Simulation summary

Compound, Symmetry, Functional, Theoretical band gap [eV]
Y2SiGeO7, Cm, DFT-PBEsol, 4.45